DFT results

We ran r2SCAN+rVV10 on the etch step F(g) → F (on the site's own Si), with the surface's Ge-Si (the named bond) parted (the first reaction of F• near the Si-Ge dimer bond of (*Ge)2(*GeF)SiF) on Si0.5Ge0.5(100)-2×1 capped with one F per dimer atom (Si site with initial d(Si–F) = 1.59 Å and d(Si–Ge) = 2.38, 2.39, 2.46 Å, 1.22 nm² supercell) (remark: its electronic state is in doubt; one random arrangement of the alloy; the etchant has already bound at the start; the saddle may be that of another motion) and found that its Si-F separation at the saddle point (bond formed in the reaction) is 2.29 angstrom and its lower bound on the barrier's imaginary frequency along the reaction coordinate at the transition state is 266 cm^-1.
We ran r2SCAN+rVV10 on the etch step (*Si)(*SiH)2Si(OH) + HF(g) → (*Si)(*SiH)SiF(OH) + *SiH2 (HF breaking the Si-Si chain bond) on H/Si(110) at a coverage of one H on every top-layer Si atom (simulation box with 1.25 nm² in-plane area) and found that its Si-F distance at the transition state (a bond that the reaction forms) is 2.03 Å, its Si-H distance at the transition state (a bond that the reaction forms) is 1.70 Å, its scissile F–H bond length in the transition structure is 1.32 angstrom, its scissile Si–Si bond length in the transition-state geometry is 2.68 angstrom and its lower limit for the imaginary reaction-coordinate frequency of the activated complex is 869 cm^-1.
When the etch step (*O)2SiF2 + CHF3(g) → (*O)SiF3 + *OCHF2 (CHF3 breaking the Si-O back bond) on α-quartz SiO2(0001) with 9.7 F per nm² (1.44 nm² cell) is calculated with r2SCAN+rVV10, the Si-F distance at the transition state (a bond that the reaction forms) is 1.66 Å, the O-C distance at the transition state (a bond that the reaction forms) is 2.27 Å, the scissile F–C bond length in the transition structure is 2.48 angstrom and the scissile Si–O bond length in the transition structure is 1.74 angstrom.
When the etch step (*N)2(*NH)SiCl + HF(g) → (*N)2(*NH)SiF + HCl(g) (HF replacing Cl) on β-Si3N4(0001) (NH2: 6.0 nm⁻², NH: 6.0 nm⁻²) (simulation box with 1.50 nm² in-plane area) is calculated with r2SCAN+rVV10, the Si-F distance at the transition state (a bond that the reaction forms) is 2.70 Å, the Cl-H distance at the transition state (a bond that the reaction forms) is 1.79 Å, the scissile F–H bond length in the transition structure is 1.00 angstrom and the scissile Si–Cl bond length in the transition structure is 3.61 angstrom.
We ran r2SCAN+rVV10 on the etch step (*NH)(*O)SiF2 + HF(g) + HF(g) → (*O)SiF3···*NH2 + HF(g) (HF adding across the Si-N back bond, with a second HF as the proton's relay; once the site has reacted with 1 HF) on a-Si2N2O slab carrying 1.7 NH2, 3.4 OH and 3.4 NH per nm² of surface (Si center with initial d(Si–F) = 1.58, 1.60 Å, d(Si–O) = 1.62 Å and d(Si–N) = 1.68 Å, cell area 1.18 nm²) (remark: one patch of a glass that a learned potential made; one site of one small amorphous model; the surface is metastable, as it has a lower form) and found that its Si-F distance at the transition state (a bond that the reaction forms) is 2.64 Å, its F-H distance at the transition state (a bond that the reaction forms) is 1.36 Å, its N-H distance at the transition state (a bond that the reaction forms) is 1.05 Å, its F-H distance at the transition state (a bond that the reaction breaks, shorter of two) is 1.00 Å and its F-H distance at the transition state (a bond that the reaction breaks, longer of two) is 1.80 Å.